Calculated properties

amorphous SiO2 with 4.1 OH per nm², band of the O-H stretch of weakly hydrogen-bonded OH bonded to Si (2 modes per cell) at the reacting site before the step O-H* + O-MoOCl3* → (O)2MoOCl2* + HCl (earlier: MoOCl4 binds at O-H and loses Cl as HCl), 1.5 nm² cell by DFT (PBEsol) (remark: one small patch, and a learned potential made the glass) → ⟨d⟩ of the stretching bonds 0.979 angstrom
Ge(100)-2×1 surface saturated with H–Ge–Ge–OH dimers, all oriented the same way within a row, Ti atom (in C6H18N3Ti; bonded to 3 N, and to O of the surface) of the adsorbed product of the step O-H* + Ti(NMe2)4 → O-Ti(NMe2)3* + HNMe2, adsorbed at an areal density of 0.78/nm² by HSE06 ΔSCF on r2SCAN+rVV10 geometries (remark: its lab check passed, but had no case like this; its calibration, in a metal, may not carry over; the product may have lower forms; less sure, as electrons probably drifted into a level that the hole pulls down; less sure for a transition metal in a compound) → BE(Ti 2p3/2) relative to E_vac of the surface prior to adsorption (single-line experimental calibration) 460.39 eV
β-Si3N4(0001) with NH2 at 6.0 × 10¹⁴ cm⁻² and NH at 6.0 × 10¹⁴ cm⁻², reaction N-H* + Ge(NMe2)4 → N-Ge(NMe2)3* + HNMe2 (first ligand exchange), calculated in a cell of 1.50 square nanometers by HSE06-D3(BJ)//r2SCAN+rVV10 → vacuum-aligned lowest empty level of the slab after reaction and purge of any gaseous product -0.86 eV
freestanding (001)-oriented tetragonal HfO2 (P42/nmc) thin film with a thickness of 2 cation layers, H2O adsorbed on both surfaces at 2 per 25 Å² each, indexed to lattice parameters 3.6, 3.6 and 5.2 Å by r2SCAN+rVV10 (remark: not checked against measurements; it may have no barrier to the lower form; the bare film was held to its symmetry; sensitive to the arrangement of H; only metastable) → ionization energy shift with respect to the bare film (referenced to the bulk band edge, average of both faces) -2.00 eV
reaction CuO(Cp)* → CuO* + (Cp)* on Cu(111) by harmonic transition-state theory on r2SCAN+rVV10//rev-vdW-DF2 (remark: the same calculation in rev-vdW-DF2 missed its lab check on barriers) → log10 k_fwd (s⁻¹) at 200 °C 6.5, log10 k_fwd (s⁻¹) at 300 °C 7.6, log10 k_fwd (s⁻¹) at 400 °C 8.4, log10 of the reverse rate coefficient in s⁻¹ per surface site at 300 °C, for unit coverages of the reacting species 10.2
supported Pt_6 cluster on bare RuO2(110), lowest-energy isomer identified, without surface reaction by RPBE (remark: the same calculation in r2SCAN+rVV10 missed its lab check; the slab's magnetism may be an artefact) → −E_form per atom of the adsorbed cluster, relative to isolated adatoms (positive = stable) 1.21 eV, reaction energy for cluster(N) → cluster(N−1) + isolated adatom, all adsorbed 1.33 eV, excess energy per atom relative to the bulk metal 1.01 eV, Eb = (E_slab + n E_atom − E_cluster/slab)/n 3.81 eV, energy required to break up into separate 4- and 2-atom clusters on the surface 1.98 eV, energy required to break up into separate 3- and 3-atom clusters on the surface 2.60 eV
tantalum nitride in P-62m, vacancy-mediated migration of vanadium, Ta-site substitutional–vacancy pair, vacancy also on the Ta site by r2SCAN meta-GGA (remark: not checked against measurements; may not be converged with the cell's size) → solute–vacancy binding energy (positive = attractive) -0.01 eV
WOCl4(ads) → WCl4(ads) + O(ads) on WSi2(112) (tetragonal, Si termination, H precoverage 7.2 nm⁻²), 1.24 nm² of surface per periodic cell by optB88-vdW//rev-vdW-DF2 (remark: the same calculation in rev-vdW-DF2 missed its lab check on clean surfaces' barriers; the layer rearranges into a higher form than its reference, and a lower one may exist; the clean surface was searched harder than the layer; DFT didn't follow the whole path; it binds differently on the clean surface) → ΔETS relative to the clean surface (gas-phase reference for both) 1.02 eV
(CH3)3CNH2 adsorbed on Ru(0001) already carrying 2.9 CH2CHCH2 adsorbates per square nanometre, 1.02 nm² of surface per periodic cell by r2SCAN+rVV10//rev-vdW-DF2 (remark: the same calculation in rev-vdW-DF2 missed its lab check on clean surfaces) → adsorption energy (negative values indicate binding) -1.21 eV, ΔΔE_ads vs. clean surface (positive = weaker binding) 0.44 eV
H/Si0.5Ge0.5(100)-(2×1) (one H per dimer atom) + 6.5 O(ads) per nm², removal of one surface atom as SiO(g), simulation cell with a 1.23 nm² cross-section parallel to the surface by HSE06//r2SCAN+rVV10 (remark: not checked against measurements; a rebuilt layer, which a real surface needn't reach; an upper bound; one random arrangement of the alloy) → E_removal (easiest site found, any ligands from the surface) 4.96 eV
amorphous InGaZnO4, O atom (bonded to 3 Ga; 3.43 Å from the defect) at interstitial H (charge -1; as H on metal; nearest metals Zn at 1.6 Å, In at 1.9 Å, Zn at 2.5 Å, Ga at 3.5 Å and Ga at 3.5 Å) by LAK on r2SCAN geometries (remark: such values missed their lab check; a learned potential made the glass; usually not the lowest form at this charge) → C_Q(¹⁷O) 3.50 MHz
amorphous In-Ga oxide (In:Ga = 1:2), O atom (bonded to 2 In and 1 Ga at 1.83 to 2.14 Å), defect-free, quenched sample 4 by LAK on r2SCAN geometries (remark: such values missed their lab check; a learned potential made the glass) → C_Q(¹⁷O) 6.15 MHz
the aqueous cleavage of the Si-Si bond of Si(OH)3-Si(SiH3)(GeH3)2 (a cluster model of SiGe) by OH⁻, 3 further explicit waters, etchant at 1 mol/L, associative path by B3LYP-D4/C-PCM (remark: this method missed its lab check) → ΔG(lower → upper point) at T = 25 °C using the barrier-determining pair from ωB97M-V 67.1 kJ/mol
Ge (Fd-3m) doped with 0.781 at.% substitutional Pb (3.4×10²⁰ cm⁻³), periodic dopants in the neutral charge state, undoped r2SCAN lattice vectors, spin-orbit effects omitted, bottom of the conduction band taken at L by TASK on r2SCAN geometries (remark: not checked against measurements) → relative conduction band velocity at EF assuming one electron per dopant (doped over undoped, with the dopant-array band-folding correction) 1, Bloch spectral weight of the unfolded CB where EF would lie if each dopant donated one electron 99 %, lead admixture in the conduction band at the level reached if each dopant gave one electron 0.6 %, CB weight on replaced host atom (undoped, at EF for n = N_dopant) 0.8 %
4H-silicon carbide, Ga(Si)–B(Si) complex, 4H polytype, charge -1, spin 1/2, on the hexagonal site of Si and the hexagonal site of Si, about C1 symmetry, nucleus: Si with 4 C at 1.88 to 1.90 Å, 1.89 Å from the atom with the most spin by DD-PBE0 on HSE06 geometries → N↑ − N↓ in the atom's Voronoi cell 0.005 electrons
PtSi in Pnma, MnP-type structure, axes b < a < c, in shear on (010) along [100], other stresses relaxed by r2SCAN meta-GGA (remark: in r2SCAN the structure is unstable, or nearly so, even before it's strained) → true stress in shear at 1.4% strain 0.75 GPa, true stress in shear at 3.5% strain 1.80 GPa, true stress in shear at 7% strain 3.23 GPa, true stress in shear at 10.5% strain 4.19 GPa, true stress in shear at 14% strain 4.78 GPa, true stress in shear at 17.5% strain 5.23 GPa
HZO in Pc, H(i)–Mg(Hf) complex, μ_tot(q = 0) = 1 μB, μ_tot(q = -1) = 0 μB, q = -1 in a metastable atomic configuration by HSE06 hybrid DFT (remark: one charge is never the lowest (negative U); the host also self-traps holes; such energies were too low in their lab check) → vertical photoionization energy for hole emission from charge state 0 2.41 eV
W diffusion along the coincidence interface of Rh(111) with Al-terminated α-Al2O3(0001), near-coincidence 3:1 cell, rotated through 30°, Al2O3 layer under -2.2% and -2.2% in-plane strain by RPBE (remark: the same calculation in r2SCAN missed its lab check; an idealized interface; the cell's two interfaces act on each other across the thin layer) → Em of the substitutional W–Rh vacancy pair along [-101] 2.14 eV, Em of the substitutional W–Rh vacancy pair along [1-21] 2.14 eV
hexagonal gallium nitride, Ir(i) defect, charge +2, spin 1/2, about Cs symmetry, nucleus: N with 1 Ir at 1.74 Å and 2 Ga at 1.90 to 2.12 Å, 1.74 Å from the atom with the most spin by HSE06 hybrid DFT (remark: this charge is never the stable one) → a_iso(¹⁴N) 11.1 MHz, axial part b of the ¹⁴N hyperfine interaction (A∥ = a_iso + 2b) 16.7 MHz, N↑ − N↓ in the atom's Voronoi cell 0.312 electrons, local s-channel spin population (PAW-sphere projection) 0.008 electrons, atomic p spin population ρp (PAW sphere) 0.213 electrons
a shorted capacitor of polar (Pca21) Hf0.5Zr0.5O2 (001) between W-ended WN(0001) electrodes, 8 cation planes thick, ordered alloy, NiAs-type WN strained to fit the film, abrupt single-domain model, polarization counted from cubic fluorite by TASK on r2SCAN+rVV10 geometries (remark: the same calculation in r2SCAN+rVV10 missed its lab check; the electrode is strained by up to 7.2%; sensitive to spin; includes any change in the interface's bonding) → electron barrier with polarization pointing away from the electrode minus that with it pointing toward the electrode -0.16 eV
0.5 ML O(3-fold hollow)/Mo(110)-(2×1), N atom (bonded to 2 C and Si) of intact adsorbed SiH3(NMe2), adsorbed at an areal density of 0.89/nm² by RPBE ΔSCF on r2SCAN+rVV10 geometries (remark: not checked against measurements; at best metastable, as a reacted form is lower) → core-level N 1s binding-energy shift (relative to N bonded to 2 C and Si in gaseous SiH3(NMe2), after adding the adsorbate-free surface's work function) -0.69 eV
amorphous indium gallium zinc oxide with an atomic ratio of In:Ga:Zn = 4:1:1, H atom (neighbours In at 1.94 Å (which has 5 O), In at 2.01 Å (5 O); nearest O at 2.73 and 2.77 Å) at an O vacancy holding one H (charge +1; as H on metal; the missing O was bonded to 4 In; nearest metals In at 2.1 Å, In at 2.3 Å, In at 2.5 Å, In at 2.6 Å and Ga at 3.3 Å) by HSE06 on r2SCAN geometries (remark: such values missed their lab check, which had only other elements; a learned potential made the glass) → ²H quadrupole coupling C_Q (eQV_zz/h) -0.028 MHz, EFG tensor asymmetry 0.69
alpha-quartz GeO2 in P3121, Hf on Ge's site next to P on Ge's site, charge 0, spin 1/2, about C1 symmetry, nucleus: P with 4 O at 1.53 to 1.56 Å, part of the defect, 3.55 Å from the atom with the most spin by PBEsol on HSE06 geometries (remark: this charge is never the stable one; the isotropic part lacks core polarization; in a test radical the isotropic part was over 25% off the all-electron value) → isotropic ³¹P hyperfine coupling constant -0.63 MHz, anisotropic part of the ³¹P hyperfine tensor, (A∥ − a_iso)/2 1.38 MHz
polar orthorhombic (Pca21) ZrO2 with Mg on 6.25% of the cation sites and compensating vacancies on 3.12% of the O sites, clamped to the polar phase's (111) plane at +2% biaxial strain, in its own lowest orientation, one quasi-random Zr30Mg2O62 cell by HSE06 on r2SCAN+rVV10 geometries (remark: not checked against measurements; the best-oriented polar phase is strongly distorted) → calculated bandgap energy (counting any defect levels) 5.3 eV